LaLi (Pm-3m)
functional: PBEsol
E_form: 0.18 eV atom⁻¹

VSnSe4 (P-3m1)
functional: r2SCAN
remark: doubtful: it includes the strain energy of another functional's geometry
E_form: -0.56 eV atom⁻¹

CuScSSe (Pmm2)
functional: PET-MAD-S 1.6 (machine-learned potential)
E_form: -1.26 eV atom⁻¹

ordered CdS0.6Se0.4 (R3m)
functional: PET-MAD-S 1.6 (machine-learned potential)
E_form: -0.80 eV atom⁻¹

ordered Hf0.5Zr0.5NiSi2 (Pm)
functional: LDA
E_form: -0.69 eV atom⁻¹

Ba6TiSiO10 (I-42m)
functional: PBE
remark: doubtful: it includes the strain energy of another functional's geometry
E_form: -2.86 eV atom⁻¹

TiPt3Se4Te4 (P3m1)
functional: rVV10
remark: doubtful: it includes the strain energy of another functional's geometry
E_form: -0.36 eV atom⁻¹

ordered CoGe0.625Si0.375 (R3)
functional: PBEsol
remark: doubtful: it includes the strain energy of another functional's geometry
E_form: -0.44 eV atom⁻¹

HgZnO2 (P3m1)
functional: PBEsol
E_form: -0.81 eV atom⁻¹

NaInS2 (I-42d)
functional: PBEsol
E_form: -0.86 eV atom⁻¹

CrTaO4 (Pmn2_1)
functional: AM05
remark: doubtful: it includes the strain energy of another functional's geometry
E_form: -2.34 eV atom⁻¹

ordered Mg0.2Hg0.8S (I-4)
functional: PBEsol+D3(BJ)
remark: doubtful: it includes the strain energy of another functional's geometry
E_form: -0.50 eV atom⁻¹

CrFe3 (C2/m)
functional: PBE
E_form: 0.13 eV atom⁻¹

Zn2GeO3 (P3m1)
functional: LDA
E_form: -1.51 eV atom⁻¹

BaAlAsO3F2 (P-62c)
functional: revPBE
remark: doubtful: it includes the strain energy of another functional's geometry
E_form: -2.29 eV atom⁻¹

Fe4GeSi3 (R3)
functional: PBEsol
E_form: -0.51 eV atom⁻¹

Hf3Sn (Fm-3m)
functional: r2SCAN
E_form: -0.03 eV atom⁻¹

Sc2AlGaO6 (R3)
functional: PBE
E_form: -2.92 eV atom⁻¹

PbSiN2 (P-6m2)
functional: PBEsol
remark: doubtful: it includes the strain energy of another functional's geometry
E_form: 0.99 eV atom⁻¹

AlAgO3 (Pm-3m)
functional: LAK
remark: doubtful: it includes the strain energy of another functional's geometry
E_form: 0.14 eV atom⁻¹

ordered Na0.5Li0.5NbSe3 (R3)
functional: PBEsol
E_form: -0.76 eV atom⁻¹

CsPbI2Br (Pmmm), Pmmm initial structure
functional: r2SCAN
remark: doubtful: it includes the strain energy of another functional's geometry
E_form: -1.38 eV atom⁻¹

Ba3ZnV2O9 (P-3m1)
functional: PBE+U
E_form: -2.73 eV atom⁻¹

YScInN3 (Cmcm)
functional: PBEsol
E_form: -1.23 eV atom⁻¹